crystal, symmetry, case, functional, remark, surface energy [J m-2]
(101)-oriented tetragonal FeCo4 surface, I4/m, 7.6 Å thin film, GGA-PBEsol, -, 3.0
GdBi, Fm-3m, "(001) surface, 12.6 Å film", WC, doubtful: it includes the strain energy of another functional's geometry, 0.6